According to LC-ωPBE-D3(BJ)/SMD//B3LYP-D4, the aqueous reaction HF + SiH3(OSiH3) → SiH3F + SiH3(OH) (undissociated molecules at 1 mol/L in pure water, no explicit solvent) (remark: checked against only a few measurements; the continuum hydrates HF too weakly) has a Gibbs free energy change for the reaction at 25 °C of -23.4 kJ mol⁻¹.
At the DLPNO-CCSD(T)/CBS//B3LYP-D4 plus ωB97M-V/SMD solvation level, the reaction H<sub>2</sub>O + Si(OH)<sub>3</sub>(OB(OH)<sub>2</sub>) → B(OH)<sub>3</sub> + Si(OH)<sub>4</sub> in aqueous solution (undissociated molecules at 1 mol/L in pure water, no explicit solvent) (remark: checked against only a few measurements) shows a Gibbs free energy change for the reaction at 25 °C of -9.6 kJ mol⁻¹.
According to r²SCAN-D4/SMD//B3LYP-D4, the aqueous reaction H15FSi10 (SMILES F[SiH]1[SiH]2[SiH2][SiH]3[SiH2][SiH]([SiH2]2)[SiH2][SiH]1[SiH2]3) + H2O2 → H15FOSi10 (SMILES F[SiH]1O[SiH]2[SiH2][SiH]3[SiH2][SiH]([SiH2]2)[SiH2][SiH]1[SiH2]3) + H2O (undissociated molecules at 1 mol/L in pure water, no explicit solvent) (remark: checked against only a few measurements) has a Gibbs free energy change for the reaction at 25 °C of -489.6 kJ mol⁻¹.
According to ωB97M-V/SMD//B3LYP-D4, the Si(NH<sub>2</sub>)<sub>4</sub> + H<sub>2</sub>O<sub>2</sub> reaction yielding NH<sub>3</sub> + Si(NH<sub>2</sub>)<sub>3</sub>(OOH) in water (undissociated molecules at 1 mol/L in pure water, no explicit solvent) (remark: checked against only a few measurements) has a Gibbs free energy change for the reaction at 25 °C of -37.3 kJ mol⁻¹ and a ΔE<sub>rxn</sub> (electronic) of -34.8 kJ mol⁻¹.
At the PBE0-D3(BJ)/SMD//B3LYP-D4 level, the HF + In(OH)<sub>2</sub>(PH<sub>2</sub>)(H<sub>2</sub>O) reaction yielding PH<sub>3</sub> + InF(OH)<sub>2</sub>(H<sub>2</sub>O) in water (undissociated molecules at 1 mol/L in pure water, no explicit solvent) (remark: checked against only a few measurements; the continuum hydrates HF too weakly) shows a Gibbs free energy change for the reaction at 25 °C of -7.4 kJ mol⁻¹.
At the ωB97M-V/C-PCM//B3LYP-D4 level, the H<sub>2</sub>O + SiCl(OSiH<sub>3</sub>)<sub>3</sub> reaction yielding SiH<sub>3</sub>(OH) + SiCl(OH)(OSiH<sub>3</sub>)<sub>2</sub> in water (undissociated molecules at 1 mol/L in pure water, no explicit solvent) (remark: checked against only a few measurements) shows a Gibbs free energy change for the reaction at 25 °C of 8.2 kJ mol⁻¹.
According to LC-ωPBE-D3(BJ)/SMD//B3LYP-D4, the CH<sub>3</sub>C(O)OOH + SiHF<sub>2</sub>(SiH<sub>3</sub>) reaction yielding CH<sub>3</sub>COOH + SiF<sub>2</sub>(OH)(SiH<sub>3</sub>) in water (undissociated molecules at 1 mol/L in pure water, no explicit solvent) (remark: checked against only a few measurements) has a Gibbs free energy change for the reaction at 25 °C of -459.6 kJ mol⁻¹.
According to ωB97M-V/C-PCM//B3LYP-D4, the HF + GeF<sub>3</sub>(OSiH<sub>3</sub>) reaction yielding SiH<sub>3</sub>(OH) + GeF<sub>4</sub> in water (undissociated molecules at 1 mol/L in pure water, no explicit solvent) (remark: checked against only a few measurements) has a Gibbs free energy change for the reaction at 25 °C of 3.7 kJ mol⁻¹.
At the r²SCAN-D4/SMD//B3LYP-D4 level, the H<sub>2</sub>O + Ge(OH)(GeH<sub>3</sub>)<sub>2</sub>(SiH<sub>3</sub>) reaction yielding Ge(OH)<sub>2</sub>(GeH<sub>3</sub>)<sub>2</sub> + SiH<sub>4</sub> in water (undissociated molecules at 1 mol/L in pure water, no explicit solvent) (remark: checked against only a few measurements) shows a Gibbs free energy change for the reaction at 25 °C of -25.1 kJ mol⁻¹.
At the DLPNO-CCSD(T)/CBS//B3LYP-D4 plus ωB97M-V/SMD solvation level, the aqueous-phase reaction NH<sub>2</sub>OH + SiF<sub>3</sub>(N(SiH<sub>3</sub>)<sub>2</sub>) → SiF<sub>3</sub>(ONH<sub>2</sub>) + SiH<sub>3</sub>(NHSiH<sub>3</sub>) (undissociated molecules at 1 mol/L in pure water, no explicit solvent) (remark: checked against only a few measurements) shows a Gibbs free energy change for the reaction at 25 °C of -22.2 kJ mol⁻¹.
At the ωB97M-V/SMD//B3LYP-D4 level, the SiF<sub>2</sub>(NH<sub>2</sub>)<sub>2</sub> + H<sub>2</sub>O reaction yielding NH<sub>3</sub> + SiF<sub>2</sub>(OH)(NH<sub>2</sub>) in water (undissociated molecules at 1 mol/L in pure water, no explicit solvent) (remark: checked against only a few measurements) shows a Gibbs free energy change for the reaction at 25 °C of -37.9 kJ mol⁻¹ and a ΔE<sub>rxn</sub> (electronic) of -27.9 kJ mol⁻¹.
At the ωB97M-V/SMD//B3LYP-D4 level, the H<sub>2</sub>O<sub>2</sub> + Si<sub>2</sub>H<sub>6</sub> reaction yielding H<sub>2</sub>O + SiH<sub>3</sub>(OSiH<sub>3</sub>) in water (undissociated molecules at 1 mol/L in pure water, no explicit solvent) (remark: checked against only a few measurements) shows a Gibbs free energy change for the reaction at 25 °C of -502.7 kJ mol⁻¹ and a ΔE<sub>rxn</sub> (electronic) of -517.6 kJ mol⁻¹.
At the r²SCAN-D4/SMD//B3LYP-D4 level, the aqueous reaction H3PO4 + Sn(OH)2(CH3)(OSn(OH)2(CH3)) → Sn(OH)3(CH3) + Sn(OH)2(CH3)(OP(O)(OH)2) (undissociated molecules at 1 mol/L in pure water, no explicit solvent) (remark: checked against only a few measurements) shows a Gibbs free energy change for the reaction at 25 °C of -27.5 kJ mol⁻¹.
At the DLPNO-CCSD(T)/CBS//B3LYP-D4 plus ωB97M-V/SMD solvation level, the CH<sub>3</sub>C(O)OOH + GeH<sub>4</sub> reaction yielding CH<sub>3</sub>COOH + GeH<sub>3</sub>(OH) in water (undissociated molecules at 1 mol/L in pure water, no explicit solvent) (remark: checked against only a few measurements) shows a Gibbs free energy change for the reaction at 25 °C of -366.3 kJ mol⁻¹.
According to PBE0-D3(BJ)/SMD//B3LYP-D4, the aqueous reaction Si(CH3)3(NHSiH3) + H3PO4 → Si(CH3)3(OP(O)(OH)2) + SiH3(NH2) (undissociated molecules at 1 mol/L in pure water, no explicit solvent) (remark: checked against only a few measurements) has a Gibbs free energy change for the reaction at 25 °C of -46.3 kJ mol⁻¹.
According to PBE0-D3(BJ)/SMD//B3LYP-D4, the solution-phase reaction H<sub>3</sub>PO<sub>4</sub> + Si(OH)<sub>3</sub>(OHf(OH)<sub>3</sub>) = P(O)(OH)<sub>2</sub>(OHf(OH)<sub>3</sub>) + Si(OH)<sub>4</sub> (forward direction, solvent: water) (undissociated molecules at 1 mol/L in pure water, no explicit solvent) (remark: checked against only a few measurements) has a Gibbs free energy change for the reaction at 25 °C of -11.7 kJ mol⁻¹.
At the LC-ωPBE-D3(BJ)/SMD//B3LYP-D4 level, the H<sub>2</sub>O<sub>2</sub> + GeCl<sub>3</sub>(OGeH<sub>3</sub>) reaction yielding GeCl<sub>3</sub>(OOH) + GeH<sub>3</sub>(OH) in water (undissociated molecules at 1 mol/L in pure water, no explicit solvent) (remark: checked against only a few measurements) shows a Gibbs free energy change for the reaction at 25 °C of 35.3 kJ mol⁻¹.
According to r²SCAN-D4/SMD//B3LYP-D4, the aqueous reaction Si(OH)(CH3)2(OSi(OH)3) + H3PO4 → Si(OH)(CH3)2(OP(O)(OH)2) + Si(OH)4 (undissociated molecules at 1 mol/L in pure water, no explicit solvent) (remark: checked against only a few measurements) has a Gibbs free energy change for the reaction at 25 °C of 1.4 kJ mol⁻¹.
At the ωB97M-V/C-PCM//B3LYP-D4 level, the HF + GeF(OH)<sub>2</sub>(OSiH<sub>3</sub>) reaction yielding SiH<sub>3</sub>(OH) + GeF<sub>2</sub>(OH)<sub>2</sub> in water (undissociated molecules at 1 mol/L in pure water, no explicit solvent) (remark: checked against only a few measurements) shows a Gibbs free energy change for the reaction at 25 °C of -11.9 kJ mol⁻¹.
At the ωB97M-V/SMD//B3LYP-D4 level, the H<sub>2</sub>O + Si(OH)(OSiH<sub>3</sub>)<sub>2</sub>(NHSiH<sub>3</sub>) reaction yielding SiH<sub>3</sub>(OH) + Si(OH)<sub>2</sub>(OSiH<sub>3</sub>)(NHSiH<sub>3</sub>) in water (undissociated molecules at 1 mol/L in pure water, no explicit solvent) (remark: checked against only a few measurements) shows a Gibbs free energy change for the reaction at 25 °C of 4.2 kJ mol⁻¹ and a ΔE<sub>rxn</sub> (electronic) of 21.9 kJ mol⁻¹.
At the ωB97M-V/C-PCM//B3LYP-D4 level, the solution-phase reaction Sn(OH)<sub>3</sub>(OSn(OH)<sub>3</sub>) + H<sub>3</sub>PO<sub>4</sub> = Sn(OH)<sub>3</sub>(OP(O)(OH)<sub>2</sub>) + Sn(OH)<sub>4</sub> (as written, in water) (undissociated molecules at 1 mol/L in pure water, no explicit solvent) (remark: checked against only a few measurements) shows a Gibbs free energy change for the reaction at 25 °C of -7.7 kJ mol⁻¹.
At the ωB97M-V/C-PCM//B3LYP-D4 level, the aqueous reaction Si(NH2)3(NHSi(OH)3) + H3PO4 → Si(NH2)3(OP(O)(OH)2) + Si(OH)3(NH2) (undissociated molecules at 1 mol/L in pure water, no explicit solvent) (remark: checked against only a few measurements) shows a Gibbs free energy change for the reaction at 25 °C of -65.2 kJ mol⁻¹.
According to ωB97M-V/C-PCM//B3LYP-D4, the SiH<sub>2</sub>F(GeH<sub>3</sub>) + H<sub>2</sub>O reaction yielding SiH<sub>2</sub>F(OH) + GeH<sub>4</sub> in water (undissociated molecules at 1 mol/L in pure water, no explicit solvent) (remark: checked against only a few measurements) has a Gibbs free energy change for the reaction at 25 °C of -109.7 kJ mol⁻¹.
At the r²SCAN-D4/SMD//B3LYP-D4 level, the H<sub>3</sub>PO<sub>4</sub> + GeCl<sub>3</sub>(OGeH<sub>3</sub>) reaction yielding P(O)(OH)<sub>2</sub>(OGeCl<sub>3</sub>) + GeH<sub>3</sub>(OH) in water (undissociated molecules at 1 mol/L in pure water, no explicit solvent) (remark: checked against only a few measurements) shows a Gibbs free energy change for the reaction at 25 °C of 24.6 kJ mol⁻¹.
According to ωB97M-V/C-PCM//B3LYP-D4, the aqueous reaction H2O2 + Ge(GeH3)4 → H2O + Ge(GeH3)3(OGeH3) (undissociated molecules at 1 mol/L in pure water, no explicit solvent) (remark: checked against only a few measurements) has a Gibbs free energy change for the reaction at 25 °C of -322.5 kJ mol⁻¹.
According to ωB97M-V/C-PCM//B3LYP-D4, the reaction HF + SiF<sub>3</sub>(OS(O)<sub>2</sub>(OH)) → SiF<sub>4</sub> + H<sub>2</sub>SO<sub>4</sub> in aqueous solution (undissociated molecules at 1 mol/L in pure water, no explicit solvent) (remark: checked against only a few measurements) has a Gibbs free energy change for the reaction at 25 °C of -57.4 kJ mol⁻¹.
At the LC-ωPBE-D3(BJ)/SMD//B3LYP-D4 level, the H<sub>2</sub>O<sub>2</sub> + GeH<sub>2</sub>(GeH<sub>3</sub>)<sub>2</sub> reaction yielding GeH<sub>2</sub>(OOH)(GeH<sub>3</sub>) + GeH<sub>4</sub> in water (undissociated molecules at 1 mol/L in pure water, no explicit solvent) (remark: checked against only a few measurements) shows a Gibbs free energy change for the reaction at 25 °C of 20.9 kJ mol⁻¹.
According to DLPNO-CCSD(T)/CBS//B3LYP-D4 plus ωB97M-V/SMD solvation, the reaction HF + Ge(OH)<sub>3</sub>(NHGe(OH)<sub>3</sub>) → Ge(OH)<sub>3</sub>(NH<sub>2</sub>) + GeF(OH)<sub>3</sub> in aqueous solution (undissociated molecules at 1 mol/L in pure water, no explicit solvent) (remark: checked against only a few measurements; the continuum hydrates HF too weakly) has a Gibbs free energy change for the reaction at 25 °C of -39.2 kJ mol⁻¹.
At the r²SCAN-D4/SMD//B3LYP-D4 level, the reaction H<sub>2</sub>O<sub>2</sub> + [Si(OH)<sub>3</sub>(SiH<sub>2</sub>BH<sub>3</sub>)]⁻ = H<sub>2</sub>O + [Si(OH)<sub>3</sub>(OSiH<sub>2</sub>BH<sub>3</sub>)]⁻ (aqueous, as written) (undissociated molecules at 1 mol/L in pure water, no explicit solvent) (remark: checked against only a few measurements) shows a Gibbs free energy change for the reaction at 25 °C of -536.4 kJ mol⁻¹.
According to ωB97M-V/SMD//B3LYP-D4, the aqueous reaction HBr + Ga(OH)2(OGa(OH)2(H2O))(H2O) → GaBr(OH)2(H2O) + Ga(OH)3(H2O) (undissociated molecules at 1 mol/L in pure water, no explicit solvent) (remark: checked against only a few measurements) has a Gibbs free energy change for the reaction at 25 °C of -35.3 kJ mol⁻¹ and a ΔE<sub>rxn</sub> (electronic) of -31.0 kJ mol⁻¹.
According to ωB97M-V/SMD//B3LYP-D4, the H<sub>2</sub>O<sub>2</sub> + SiH(SiH<sub>3</sub>)(OSiH<sub>3</sub>)<sub>2</sub> reaction yielding H<sub>2</sub>O + SiH(OSiH<sub>3</sub>)<sub>3</sub> in water (undissociated molecules at 1 mol/L in pure water, no explicit solvent) (remark: checked against only a few measurements) has a Gibbs free energy change for the reaction at 25 °C of -552.4 kJ mol⁻¹ and a ΔE<sub>rxn</sub> (electronic) of -570.7 kJ mol⁻¹.
According to PBE0-D3(BJ)/SMD//B3LYP-D4, the SiF(SiH<sub>3</sub>)<sub>3</sub> + H<sub>2</sub>O reaction yielding HF + Si(OH)(SiH<sub>3</sub>)<sub>3</sub> in water (undissociated molecules at 1 mol/L in pure water, no explicit solvent) (remark: checked against only a few measurements; the continuum hydrates HF too weakly) has a Gibbs free energy change for the reaction at 25 °C of 28.7 kJ mol⁻¹.